{"formula": "VNbS4", "sg": "P-6m2", "xc": "PBEsol", "net magnetic moment [μB/atom]": 0.15}
{"formula": "K2CoTe2O6", "sg": "#12", "xc": "r2SCAN", "net magnetic moment [μB/atom]": 0.00}
{"formula": "Fe5Co3", "sg": "C2/m", "case": "+2.4% biaxial strain in the (001) plane", "xc": "PBEsol", "net magnetic moment [μB/atom]": 2.25}
{"formula": "Fe3CoB4", "sg": "Pm", "case": "+1% uniaxial strain along [001]", "xc": "PBE", "net magnetic moment [μB/atom]": 0.44}
{"formula": "AgSbCrO4", "sg": "#74", "xc": "PBE+U", "net magnetic moment [μB/atom]": 0.00}
{"formula": "Mn2IrCoGe2", "sg": "#187", "case": "(0001) in-plane biaxial strain of -1%", "xc": "PBEsol", "net magnetic moment [μB/atom]": 0.96}
{"formula": "NiCoIn", "sg": "#194", "xc": "PBEsol", "net magnetic moment [μB/atom]": 0.19}
{"formula": "Mn4Ga6Al7Ge4", "sg": "#216", "xc": "PBE", "net magnetic moment [μB/atom]": 0.07}
{"formula": "ScCo6Ge6", "sg": "#191", "xc": "PBE", "net magnetic moment [μB/atom]": 0.00}
{"formula": "Mn", "sg": "#229", "xc": "PBE", "remark": "not the ground state", "net magnetic moment [μB/atom]": 0.79}
{"formula": "Gd5V2B7", "sg": "Cmmm", "xc": "PBE+U", "net magnetic moment [μB/atom]": 2.71}
{"formula": "MoCrGe2S2", "sg": "#10", "xc": "PBEsol", "remark": "not the ground state", "net magnetic moment [μB/atom]": 0.16}
{"formula": "FePt2Ni2", "sg": "#44", "xc": "PBEsol", "net magnetic moment [μB/atom]": 0.97}
{"formula": "PtNiCu3", "sg": "#160", "case": "(0001) in-plane biaxial strain of +2%", "xc": "PBEsol", "net magnetic moment [μB/atom]": 0.08}
{"formula": "NbWCo4", "sg": "#216", "case": "+3% [001] uniaxial strain", "xc": "PBEsol", "remark": "doubtful", "net magnetic moment [μB/atom]": 0.15}
{"formula": "Cu2MnBr6", "case": "atomically thin sheet, in-plane strain: +1.5%, biaxial", "xc": "PBE", "net magnetic moment [μB/atom]": 0.33}